With PET-OMAD-S+D3(BJ) (machine-learned potential), we obtain for C2H8IN in C2/m (at 1.5 GPa) (remark: doubtful: it relaxed to a cell whose proportions differ from the given one's by over 8%) a lowest optical phonon at the zone centre (negative if imaginary) of 23.69 cm⁻¹. With PET-OMat-S (machine-learned potential), we obtain for FeGa5 in I4/mcm a lowest optical phonon at the zone centre (negative if imaginary) of 35.71 cm⁻¹. Calculations on trigonal RuIr2Si2 (ruthenium iridium silicide) in P-3m1, trigonal with PET-OMat-S (machine-learned potential) yield a lowest optical phonon at the zone centre (negative if imaginary) of 112.6 cm⁻¹. With MACE-MPA-0 (machine-learned potential), we obtain for Pb3Sn3S4Se2 in P3m1 a lowest optical phonon at the zone centre (negative if imaginary) of 10.25 cm⁻¹. With PET-MAD-S 1.6 (machine-learned potential), we obtain for tetragonal HfPtS4 (hafnium platinum sulfide) in I4_1md, tetragonal a lowest optical phonon at the zone centre (negative if imaginary) of -45.60 cm⁻¹. With SevenNet-l3i5 (machine-learned potential), we obtain for hexagonal Fe6GaSi (iron gallium silicide) in P-6m2, hexagonal a lowest optical phonon at the zone centre (negative if imaginary) of 92.26 cm⁻¹. With DFT-PBEsol, we obtain for Ta3SiC in Cmcm a lowest optical phonon at the zone centre (negative if imaginary) of 97.58 cm⁻¹. Calculations on monoclinic Ag-Pd compound Ag5Pd3 in P2/m, monoclinic with MACE-MPA-0 (machine-learned potential) yield a lowest optical phonon at the zone centre (negative if imaginary) of 73.87 cm⁻¹. With MACE-MPA-0 (machine-learned potential), we obtain for trigonal Ba3MgTa2Se9 (barium magnesium tantalum selenide) in P-3m1, trigonal a lowest optical phonon at the zone centre (negative if imaginary) of -54.05 cm⁻¹. With PET-OMat-S (machine-learned potential), we obtain for orthorhombic Ti-Ta-Cu-Pt compound TiTaCu5Pt in Pmm2, orthorhombic a lowest optical phonon at the zone centre (negative if imaginary) of 47.55 cm⁻¹. Calculations on tetragonal LaAu2GeSb in P4/nmm, tetragonal with MACE-MPA-0 (machine-learned potential) yield a lowest optical phonon at the zone centre (negative if imaginary) of -29.04 cm⁻¹. With DFT-PBEsol, we obtain for cubic V-Cu compound VCu3 in Pm-3m, cubic a lowest optical phonon at the zone centre (negative if imaginary) of 166.8 cm⁻¹. Calculations on tetragonal Sc-Zr-Au compound Sc3ZrAu2 in P4/mmm, tetragonal with DFT-PBEsol yield a lowest optical phonon at the zone centre (negative if imaginary) of 56.81 cm⁻¹. Calculations on cubic C4H12Br4FeP in F-43m, cubic (+2% equibiaxial strain in (001), other strain components zero) with r2SCAN+D3(BJ) yield a lowest optical phonon at the zone centre (negative if imaginary) of 35.10 cm⁻¹. With rVV10, we obtain for monoclinic C5H4N2O2 in P2_1/m, monoclinic (at p = 4 GPa) a lowest optical phonon at the zone centre (negative if imaginary) of 49.97 cm⁻¹. With DFT-PBEsol, we obtain for trigonal KAg3CdC6N6 in P312, trigonal a lowest optical phonon at the zone centre (negative if imaginary) of 33.96 cm⁻¹.